DFT results

1. Rh-Co-Pt compound Rh2Co8Pt in C2/m, monoclinic: r2SCAN meta-GGA magnetization M 1.61 μB/atom
2. Mg-Pt-Pd compound Mg3PtPd, thin (001)-oriented layer, film thickness ca. 9 Å, Miller indices {110} in the underlying tetragonal lattice, Li substitution at the outermost Mg positions: DFT (PBEsol) ⟨d_NN⟩ 2.577 angstrom, vertical distance between the top and bottom atoms 7.160 angstrom, substituent–host nearest-neighbor distance in the film 2.577 angstrom
3. ordered Sc2In0.5Ga0.5N in P-6m2, hexagonal, neutral nitrogen self-interstitial (N(i)), 32-atom cell, μ_i = μ_i(pure element): DFT-LDA (remark: doubtful: it includes the strain energy of another functional's geometry) formation energy -1.73 eV
4. CaNiCu4 in P-6m2, neutral Ca interstitial, 36-atom cell: r2SCAN meta-GGA density of electronic states g(E) within roughly 0.4 eV on either side of the Fermi level 0.386 states/eV per atom
5. SnHf2Se5Te in Cm, monoclinic, 2D sheet, 2-layer: r2SCAN+D3(BJ) (remark: doubtful: the gap is so narrow that the bands may be crossed or inverted) calculated band gap 0.12 eV
6. MnCoB2 in Pmc21, (010) surface, 4.0 Å film: HSE06 hybrid DFT (remark: doubtful: it includes the strain energy of another functional's geometry) E_surf 1.66 J/m²
7. HfMn6Sn6 in P6/mmm, (10-11) surface, 12.2 Å film: DFT (PBEsol) ⟨d_NN⟩ 2.647 angstrom, film thickness (nucleus to nucleus) 11.18 angstrom, shortest nearest-neighbor distance 2.503 angstrom
8. HgCu2SiSe4 in Pmn2_1, orthorhombic, lead on the copper site (PbCu), 1 out of 8: r2SCAN meta-GGA calculated largest energy gap near the Fermi level 0.305 eV, calculated E_gap (HOMO-LUMO) 0.000 eV
9. Ru (elemental ruthenium) in R-3m, rhombohedral: WC density of electronic states g(E) within roughly 0.2 eV on either side of the Fermi level 0.867 states/eV per atom, mean Fermi velocity ⟨v_F⟩ 5.413 10⁵ m/s
10. Fe-Pt compound FePt3 in P6_3/mmc, hexagonal, neutral hydrogen at an interstitial site (H(i)), 24-atom supercell, Pt-rich conditions: DFT (PBEsol) formation energy 0.39 eV
11. Sn4Si4CGe7 in Pm, monoclinic, neutral germanium vacancy defect (VGe) (site 2 of 7), 32-atom cell, μ_i = μ_i(pure element): HSE06 hybrid DFT (remark: doubtful: it includes the strain energy of another functional's geometry) formation energy 2.98 eV
12. Y2Pd3RhGe4 (yttrium palladium rhodium germanide) in C222, orthorhombic, indium on the palladium site (InPd) (4-fold site), 1 out of 9: HSE06 hybrid DFT density of electronic states g(E) within roughly 0.4 eV on either side of the Fermi level 0.395 states/eV per atom
13. SnGe2Si4 in Imm2, orthorhombic, neutral silicon vacancy defect (VSi) (site 7 of 8), 28-atom cell, μ_i = μ_i(pure element): optB88-vdW (remark: doubtful: it includes the strain energy of another functional's geometry) formation energy 1.74 eV
14. AlGaSSe2 in Cc, monoclinic, (010) face, film 5.7 angstroms in thickness: DFT (PBEsol) E_surf 0.38 J/m²
15. Sr2As in I4/mmm, neutral Sr vacancy (9-fold site), 30-atom cell: DFT-LDA (remark: doubtful) net spin magnetic moment per cell 0.090 μ_B
16. W3Ta3C2N4 in P3m1, trigonal, phosphorus on the nitrogen site (PN) (site 3 of 4), 1 out of 16: r2SCAN+rVV10 density of electronic states g(E) within roughly 0.4 eV on either side of the Fermi level 0.164 states/eV per atom
17. ordered Ta0.5Nb0.5W in F-43m, cubic: HISS K_0 269 GPa
18. Sc-Ta-Co-Bi compound ScTaCo2Bi2 in Pmn2_1, orthorhombic: DFT-LDA (remark: doubtful: it includes the strain energy of another functional's geometry) E_form -0.34 eV atom⁻¹
19. SrGaSi (strontium gallium silicide) in P-6m2, hexagonal, (11-20) face, film 22.9 angstroms in thickness: DFT (PBEsol) density of electronic states g(E) within roughly 0.2 eV on either side of the Fermi level 0.360 states/eV per atom
20. Ti-Cu-Al compound Ti2Cu3Al in Cmmm, orthorhombic, (100) face, film 4.1 angstroms in thickness: BEEF-vdW density of electronic states g(E) within roughly 0.2 eV on either side of the Fermi level 1.034 states/eV per atom, spin polarization around the Fermi energy 7.31 %, highest spin moment of any atom 0.833 μ_B
21. Sr-Ag-Ga compound Sr2Ag2Ga in C2/c, monoclinic, (100) face, film 15.0 angstroms in thickness: r2SCAN meta-GGA work function φ 2.34 eV
22. In4Al3N7 (indium aluminum nitride) in I-4m2, tetragonal, lead on the indium site (PbIn) (site 1 of 2), doped with 25% lead: optB88-vdW calculated E_gap (HOMO-LUMO) 0.000 eV
23. WPt2Ge3 (tungsten platinum germanide) in Pmc2_1, orthorhombic, (010) face, film 9.3 angstroms in thickness: r2SCAN meta-GGA ⟨d_NN⟩ 2.505 angstrom, film thickness (nucleus to nucleus) 8.592 angstrom, shortest nearest-neighbor distance 2.482 angstrom
24. Bi4Sb2Se4Te5 in P1, triclinic, phosphorus on the antimony site (PSb) (next to 4 Se and 2 Te), 1 out of 4: rVV10 substitutional energy 0.85 eV